First-principles data

Within PBE0-D3(BJ)//ωB97X-D3(BJ), the gas-phase dissociative ionization e⁻ + SiH3CH2SiH2Me → SiH2Me + CH2SiH3⁺ (rearranged) + 2 e⁻ (parent molecule: 1,3-disilabutane) (remark: not checked against measurements) is found to have a thermochemical threshold energy at 0 K of 10.64 eV.
the gas-phase ion-pair formation e⁻ + IrOBr3 → IrOBr2⁺ + Br⁻ + e⁻ was studied in r2SCAN-D4//ωB97X-D3(BJ) (remark: not checked against measurements), where its thermochemical threshold energy at 0 K equals 7.70 eV.